DFT results

Compound; Symmetry; Theory; Result
RbGeBr3; R3m; r2SCAN+rVV10; "quadrupole coupling size (Ge) 11.7 MHz; highest NQR line (Ge) 1.95 MHz; field gradient Vzz (Br) 28.3 ×10²¹ V/m²; field gradient's asymmetry (Br) 0.00; quadrupole coupling size (Br) 211 MHz; highest NQR line (Br) 106 MHz"
Ti2CrSr3O9; C2/m; r2SCAN+U; "quadrupole coupling size (Ti) 6.85 MHz; highest NQR line (Ti) 1.47 MHz"
Cr2SrF6; C2/m; r2SCAN+U; "quadrupole coupling size (Cr) 17.8 MHz; highest NQR line (Cr) 8.93 MHz"
SnZn6Ca2; P-3m1; DFT (r2SCAN); "quadrupole coupling size (Zn) 6.82 MHz; highest NQR line (Zn) 1.92 MHz; field gradient Vzz (Sn) 4.70 ×10²¹ V/m²; field gradient's asymmetry (Sn) 0.00"
Na2MnU2(C2O4)6·4H2O; P-1; r2SCAN+U; "quadrupole coupling size (Mn) 14.5 MHz; highest NQR line (Mn) 4.02 MHz"
AuIBr; P-1; r2SCAN+rVV10; "quadrupole coupling size (Br) 252 MHz; highest NQR line (Br) 144 MHz"
NiMoP; Pnma; DFT (r2SCAN); "quadrupole coupling size (Ni) 8.04 MHz; highest NQR line (Ni) 4.23 MHz; field gradient Vzz (P) 1.58 ×10²¹ V/m²; field gradient's asymmetry (P) 0.74"
SrCuIn; P21/m; DFT (r2SCAN); "quadrupole coupling size (Cu) 29.1 MHz; highest NQR line (Cu) 14.6 MHz; field gradient Vzz (In) -15.7 ×10²¹ V/m²; field gradient's asymmetry (In) 0.13; quadrupole coupling size (In) 294 MHz; highest NQR line (In) 48.9 MHz"
ScMnGa2; Cmcm; DFT (r2SCAN); "quadrupole coupling size (Mn) 17.8 MHz; highest NQR line (Mn) 4.79 MHz; field gradient Vzz (Ga) 5.31 ×10²¹ V/m²; field gradient's asymmetry (Ga) 0.27; quadrupole coupling size (Ga) 21.9 MHz; highest NQR line (Ga) 11.1 MHz"
Cs3La2BiTe6; C2/m; r2SCAN+rVV10; "quadrupole coupling size (Bi) 82.5 MHz; highest NQR line (Bi) 13.7 MHz"
RhSnSbO6; P42nm; DFT (r2SCAN); "quadrupole coupling size (Sb) 65.8 MHz; highest NQR line (Sb) 18.3 MHz"
Zn2LaCaSi2; P-3m1; DFT (r2SCAN); "quadrupole coupling size (La) 9.80 MHz; highest NQR line (La) 2.10 MHz; field gradient Vzz (Zn) 7.59 ×10²¹ V/m²; field gradient's asymmetry (Zn) 0.00; quadrupole coupling size (Zn) 22.4 MHz; highest NQR line (Zn) 6.71 MHz"
Sc3NiZn2; P4/mmm; DFT (r2SCAN); "quadrupole coupling size (Zn) 0.283 MHz; highest NQR line (Zn) 0.085 MHz"
VCaP2O7; P-1; r2SCAN+U; "quadrupole coupling size (V) 1.21 MHz; highest NQR line (V) 0.253 MHz"
GaSrBa2O; P4/mmm; r2SCAN+rVV10; "quadrupole coupling size (Sr) 105 MHz; highest NQR line (Sr) 17.5 MHz; field gradient Vzz (Ga) 7.51 ×10²¹ V/m²; field gradient's asymmetry (Ga) 0.00; quadrupole coupling size (Ga) 31.1 MHz; highest NQR line (Ga) 15.5 MHz"
Ba3ZrRuO7; I4mm; DFT (r2SCAN); "quadrupole coupling size (Ru) 94.5 MHz; highest NQR line (Ru) 28.2 MHz"
ZnRhNiV; P4mm; DFT (r2SCAN); "quadrupole coupling size (Ni) 5.01 MHz; highest NQR line (Ni) 2.50 MHz; field gradient Vzz (Rh) -1.93 ×10²¹ V/m²; field gradient's asymmetry (Rh) 0.00; field gradient Vzz (Zn) -1.89 ×10²¹ V/m²; field gradient's asymmetry (Zn) 0.00"
RuLuCa2O6; P2_1/c; DFT (r2SCAN); "quadrupole coupling size (Lu) 337 MHz; highest NQR line (Lu) 65.0 MHz; field gradient Vzz (Ru) -1.05 ×10²¹ V/m²; field gradient's asymmetry (Ru) 0.83; quadrupole coupling size (Ru) 11.7 MHz; highest NQR line (Ru) 3.18 MHz"
PbCaRb2Sb2; Ibam; r2SCAN+rVV10; "quadrupole coupling size (Sb) 231 MHz; highest NQR line (Sb) 61.5 MHz"
TlZnInCl6; P312; r2SCAN+rVV10; "quadrupole coupling size (Cl) 20.8 MHz; highest NQR line (Cl) 11.1 MHz"
V2CuSrO7; Pnma; r2SCAN+U; "quadrupole coupling size (Cu) 103 MHz; highest NQR line (Cu) 51.3 MHz"
Pb2TlSbO6; C2/c; DFT (r2SCAN); "quadrupole coupling size (Sb) 79.5 MHz; highest NQR line (Sb) 21.7 MHz"
L12 Ti3Al; Pm-3m; DFT (r2SCAN); "quadrupole coupling size (Al) 0.455 MHz; highest NQR line (Al) 0.136 MHz"
CoCaSrF6; P-31c; r2SCAN+U; "quadrupole coupling size (Ca) 2.54 MHz; highest NQR line (Ca) 0.545 MHz; field gradient Vzz (Co) 9.65 ×10²¹ V/m²; field gradient's asymmetry (Co) 0.00; quadrupole coupling size (Co) 98.0 MHz; highest NQR line (Co) 21.0 MHz"
ZnNiTiP3O12; R3c; r2SCAN+U; "quadrupole coupling size (Ni) 6.10 MHz; highest NQR line (Ni) 3.48 MHz; field gradient Vzz (Ti) 0.27 ×10²¹ V/m²; field gradient's asymmetry (Ti) 0.29; quadrupole coupling size (Ti) 1.61 MHz; highest NQR line (Ti) 0.342 MHz"
BiLa4SbS2; P2/m; r2SCAN+rVV10; "quadrupole coupling size (Sb) 21.7 MHz; highest NQR line (Sb) 6.49 MHz"
KGeH3; P2_1/m; DFT (r2SCAN); "quadrupole coupling size (Ge) 69.0 MHz; highest NQR line (Ge) 11.5 MHz"
Ni2LuGe2; I4/mmm; DFT (r2SCAN); "quadrupole coupling size (Ni) 3.11 MHz; highest NQR line (Ni) 1.55 MHz; field gradient Vzz (Ge) 6.56 ×10²¹ V/m²; field gradient's asymmetry (Ge) 0.00; quadrupole coupling size (Ge) 31.1 MHz; highest NQR line (Ge) 5.18 MHz"
C4H14N2O10Te2V2; P-1; r2SCAN+U+rVV10; "quadrupole coupling size (V) 2.89 MHz; highest NQR line (V) 0.582 MHz; field gradient Vzz (Te) -52.5 ×10²¹ V/m²; field gradient's asymmetry (Te) 0.02"
Nb2ThSrO8; I-4; DFT (r2SCAN); "quadrupole coupling size (Th) 969 MHz; highest NQR line (Th) 291 MHz"
VNbCAs; P-3m1; DFT (r2SCAN); "quadrupole coupling size (V) 1.80 MHz; highest NQR line (V) 0.385 MHz; field gradient Vzz (As) -6.68 ×10²¹ V/m²; field gradient's asymmetry (As) 0.00; quadrupole coupling size (As) 50.3 MHz; highest NQR line (As) 25.1 MHz"
NiCoCaB2; I-4m2; DFT (r2SCAN); "quadrupole coupling size (Co) 4.61 MHz; highest NQR line (Co) 0.988 MHz; field gradient Vzz (Ni) 0.07 ×10²¹ V/m²; field gradient's asymmetry (Ni) 0.00; quadrupole coupling size (Ni) 0.272 MHz; highest NQR line (Ni) 0.136 MHz"